Calculations on an H atom (neighbours Zn at 1.79 Å (which has 4 O), In at 1.86 Å (5 O); nearest O at 2.46 and 2.53 Å) at interstitial H (charge -1; as H on metal; nearest metals Zn at 1.8 Å, In at 1.9 Å, Zn at 2.5 Å, In at 3.4 Å and Zn at 3.5 Å) in melt-quenched amorphous InGaZnO₄ (quench rate 3 K/ps) with r2SCAN (remark: such values missed their lab check, which had only other elements; a learned potential made the glass; usually not the lowest form at this charge; includes a lasting rearrangement of the glass; the sign means little, as η is near 1) yield a quadrupolar coupling C_Q(²H) of 0.036 MHz and a η (EFG) of 0.95.